GaAl₂P₂As (010) (#44), 3.9 Å slab by LDA → electron affinity (EA) 3.85 eV
ordered SnS₁.₅Se₀.₅ (#11), ultrathin sheet, 1 ML by LDA → electron affinity (EA) 5.33 eV
ordered AlP₀.₅As₀.₅ (11-20) (#160), 17.7 Å slab by r²SCAN → electron affinity (EA) 4.45 eV
RbFeCl3 (P63/mmc), (10-10) surface, 12.2 Å film by r2SCAN+rVV10 → electron affinity (EA) 3.74 eV